Simulation summary

Q: What does HLE16 give for TiNiCl6 [P-31m, trigonal] (remark: doubtful)?
A: The electron band mass is 4.71 m_0.

Task: estimate the r2SCAN result for MgAl2Se4 [Ima2, orthorhombic] (C2 configuration).
Answer: electron band mass 0.23 m_0

Q: What does r2SCAN give for Zn2PbS3 [P-3m1, trigonal]?
A: The electron band mass is 0.22 m_0.

Task: estimate the MS1 result for ordered Ga0.25Al0.75Sb0.25As0.75 [P3m1, trigonal] (remark: doubtful: the gap is so narrow that the bands may be inverted).
Answer: electron band mass 0.09 m_0